r2SCAN+rVV10 predicts that the (210) surface of In3GaP4 in P-43m has a surface energy of 1.10 J/m².
DFT (r2SCAN) gives the Ga2 Ge1 Mn2 (2 0 1) surface in C2/m a surface energy of 1.02 J/m².
r2SCAN+rVV10 gives the Ca1 Sn1 Sr1 (1 0 2) surface in Pnma a surface energy of 0.83 J/m².
DFT (r2SCAN) gives the Cd1 F5 Ga1 (1 1 -2) surface in C2/c a surface energy of 0.43 J/m².
DFT (r2SCAN) gives the Ca2 P2 Zn1 (0 2 1) surface in Cmc2_1 (remark: may be polar) a surface energy of 0.93 J/m².
DFT (r2SCAN) gives the B2 Ge1 Ir5 Sc2 (2 1 1) surface in P4/mbm a surface energy of 2.00 J/m².
DFT (r2SCAN) predicts that the (20-1) surface of B4C in Cm (remark: may be polar) has a surface energy of 2.90 J/m².
DFT (r2SCAN) gives the Si19 Te8 (21-31) surface in R3c (remark: perhaps lowered by a distortion) a surface energy of 0.71 J/m².